DFT results

Calculations on bis(ethylcyclopentadienyl)ruthenium adsorbed on a full inhibitor layer of trimethoxy(propyl)silane (bound by Si(nPr)(OMe)3 + H* → SiC5H13O2* + CH4O; 2.8 per nm²), less one molecule per cell, on a-SiO2 slab with 4.1 surface OH per nm² (1.45 nm² periodic slab, gas held at 10 Pa) with transition-state theory on r2SCAN+rVV10 (remark: not checked against measurements; one patch of a glass that a learned potential made; the slab has a lower form; with estimated vibrations) yield a log10 of the equilibrium site occupancy (fraction of sites) by the intact molecule at 250 °C, neglecting reactions of -7.1.